First-principles data

DFT-r2SCAN run on TiAl3-type TaPd₃ finished: ρ(300 K) = 9.9 μΩ cm